We ran HSE06 on r2SCAN geometries on a Ga atom (bonded to 4 O; 3.81 Å from the defect) at an O vacancy holding one H (charge -1; as H on metal; the missing O was bonded to 1 In, 1 Ga and 1 Zn; nearest metals Zn at 1.5 Å, Ga at 1.9 Å, In at 2.2 Å, Zn at 2.7 Å and In at 3.1 Å) in low-density amorphous InGaZnO4 (5.24 g/cm³) (remark: such values missed their lab check; a learned potential made the glass; metals trap two of the electrons, and in HSE06 such forms are almost never as stable as charge +1) and found that its ⁷¹Ga C_Q is 16.0 MHz.